Computed values

In2Sc3N5 (space group R-3m, #166) by GGA-PBE => computed smallest valence-to-conduction band gap at the same k-point 1.853 eV